Simulation summary

According to DFT-r2SCAN, vanadium tetraphosphide(001) (space group #15) (5.4 Å thick) has a mean distance to the nearest neighbour of 2.210 Å, a distance between the film's outermost nuclei of 3.825 Å and a shortest distance between two atoms of 2.182 Å.
According to DFT-r2SCAN, InAlNSb(11-20) (space group #156) (5.8 Å thick) has a mean distance to the nearest neighbour of 2.097 Å, a distance between the film's outermost nuclei of 4.987 Å and a shortest distance between two atoms of 1.787 Å.
At the DFT-r2SCAN level, PtAg(0001) (space group #164) (9.5 Å thick) shows a mean distance to the nearest neighbour of 2.784 Å, a distance between the film's outermost nuclei of 7.118 Å and a shortest distance between two atoms of 2.784 Å.
According to DFT-r2SCAN, Au5Ag6Cu(001) (space group #71) (18.1 Å thick) has a mean distance to the nearest neighbour of 2.814 Å, a distance between the film's outermost nuclei of 16.26 Å and a shortest distance between two atoms of 2.713 Å.
At the DFT-PBEsol level, TiNiAl2(110) (space group #123) (10.0 Å thick) shows a mean distance to the nearest neighbour of 2.511 Å, a distance between the film's outermost nuclei of 8.070 Å and a shortest distance between two atoms of 2.382 Å.
At the DFT-r2SCAN level, CuGePS(11-20) (space group #160) (9.3 Å thick) shows a mean distance to the nearest neighbour of 2.231 Å, a distance between the film's outermost nuclei of 8.042 Å and a shortest distance between two atoms of 2.161 Å.
According to DFT-PBEsol, a (110) thin film of TiMoGe4 (thickness ≈ 8 Å, indices referred to the ordered cell, Si substituted for the outermost Ge) has a mean distance to the nearest neighbour of 2.521 Å, a height between the outermost atoms of 7.497 Å and a distance from a replaced site to the nearest atom of the rest of the film of 2.426 Å.
At the DFT-r2SCAN level, La2AsTe(110) (space group #123) (15.6 Å thick) shows a mean distance to the nearest neighbour of 3.093 Å, a distance between the film's outermost nuclei of 13.30 Å and a shortest distance between two atoms of 2.928 Å.
According to DFT-r2SCAN, SrAuP(100) (space group #119) (6.4 Å thick) has a mean distance to the nearest neighbour of 2.599 Å, a distance between the film's outermost nuclei of 4.600 Å and a shortest distance between two atoms of 2.179 Å.
According to DFT-HSE06, the (110) surface of Ga2GeTe (space group I-42d) (8.4 Å film) has a mean distance to the nearest neighbour of 2.514 Å, a distance between the film's outermost nuclei of 7.273 Å and a shortest distance between two atoms of 2.434 Å.
According to DFT-PBEsol, TbAu2Si2(100) (space group #139) (6.4 Å thick) has a mean distance to the nearest neighbour of 2.570 Å, a distance between the film's outermost nuclei of 4.599 Å and a shortest distance between two atoms of 2.360 Å.
According to DFT-HSE06, the (110) surface of Rb2HgO2 (space group I4/mmm) (5.8 Å film) has a mean distance to the nearest neighbour of 2.275 Å, a distance between the film's outermost nuclei of 2.963 Å and a shortest distance between two atoms of 1.961 Å.
At the DFT-r2SCAN level, Mg2Pd4Sn3(110) (space group #12) (7.8 Å thick) shows a mean distance to the nearest neighbour of 2.668 Å, a distance between the film's outermost nuclei of 6.607 Å and a shortest distance between two atoms of 2.551 Å.
At the DFT-r2SCAN level, NbCuTe2(010) (space group #11) (3.8 Å thick) shows a mean distance to the nearest neighbour of 2.587 Å, a distance between the film's outermost nuclei of 3.895 Å and a shortest distance between two atoms of 2.544 Å.
According to DFT-PBEsol, Ag5SF4(100) (space group #87) (7.8 Å thick) has a mean distance to the nearest neighbour of 2.281 Å, a distance between the film's outermost nuclei of 6.775 Å and a shortest distance between two atoms of 2.186 Å.
According to DFT-HSE06, InGa2P3(100) (space group #12) (11.9 Å thick) has a mean distance to the nearest neighbour of 2.342 Å, a distance between the film's outermost nuclei of 10.97 Å and a shortest distance between two atoms of 2.197 Å.
At the DFT-PBEsol level, a (110) thin film of Ti6C5 (about 9 Å thick, with hafnium in place of the outermost titanium) shows a mean distance to the nearest neighbour of 2.055 Å, a height between the outermost atoms of 8.011 Å and a distance from a replaced site to the nearest atom of the rest of the film of 2.062 Å.
According to DFT-r2SCAN, LaAuCuGa2(110) (space group #129) (6.5 Å thick) has a mean distance to the nearest neighbour of 2.636 Å, a distance between the film's outermost nuclei of 4.527 Å and a shortest distance between two atoms of 2.344 Å.
According to DFT-r2SCAN, CdHg4Se4Te(100) (space group #119) (8.8 Å thick) has a mean distance to the nearest neighbour of 2.629 Å, a distance between the film's outermost nuclei of 7.381 Å and a shortest distance between two atoms of 2.589 Å.
According to DFT-r2SCAN, PdAgZn2(110) (space group #225) (8.7 Å thick) has a mean distance to the nearest neighbour of 2.612 Å, a distance between the film's outermost nuclei of 6.696 Å and a shortest distance between two atoms of 2.544 Å.
At the DFT-r2SCAN level, the (100) surface of In4GaAs2Sb3 (space group I-4m2) (8.9 Å film) shows a mean distance to the nearest neighbour of 2.678 Å, a distance between the film's outermost nuclei of 7.793 Å and a shortest distance between two atoms of 2.443 Å.
At the DFT-r2SCAN level, ZrRhAg2(100) (space group #139) (7.6 Å thick) shows a mean distance to the nearest neighbour of 2.656 Å, a distance between the film's outermost nuclei of 6.037 Å and a shortest distance between two atoms of 2.527 Å.
At the DFT-r2SCAN level, CaPd2GaGe(100) (space group #129) (4.2 Å thick) shows a mean distance to the nearest neighbour of 2.552 Å, a distance between the film's outermost nuclei of 2.623 Å and a shortest distance between two atoms of 2.421 Å.
At the DFT-r2SCAN level, ScZnIn2(001) (space group #63) (12.4 Å thick) shows a mean distance to the nearest neighbour of 2.939 Å, a distance between the film's outermost nuclei of 10.29 Å and a shortest distance between two atoms of 2.835 Å.